Simulation summary

r2SCAN meta-GGA run on NbGa2O4 (niobium gallium oxide) in Imma, #74 finished: mass density = 6.251 g/cm3, nearest-neighbor distance averaged over all atoms = 1.977 Å, cell length a = 5.587 Å, b lattice parameter = 6.349 Å, unit-cell edge length c = 8.879 Å, mean distance between the niobium site and the 6 closest atoms = 2.178 Å
r2SCAN meta-GGA run on Pb4ZnS4Se in R3m, #160 finished: mass density = 5.751 g/cm3, nearest-neighbor distance averaged over all atoms = 2.652 Å, cell length a = 4.053 Å, unit-cell edge length c = 67.08 Å, mean distance between the lead site and the 4 closest atoms = 2.898 Å